{"compound": "amorphous form of InGaZnO4", "system": "In atom (bonded to 5 O; to 6 O without the defect; 2.43 Å from the defect) at an O vacancy holding one H (charge +1; as H on metal; the missing O was bonded to 3 In and 1 Zn; nearest metals Zn at 1.9 Å, In at 2.0 Å, In at 2.4 Å, In at 2.4 Å and Ga at 3.5 Å)", "method": "r2SCAN", "remark": "not checked against measurements; a learned potential made the glass; without the cell's charged background, about 0.2 eV higher per unit of positive charge; with the core hole its sign may differ", "ΔE_B(In 1s, initial state) with respect to the pristine-film In average [eV]": 0.35, "In 1s binding energy shift in the initial-state approximation, relative to the same atom without the defect [eV]": 0.49}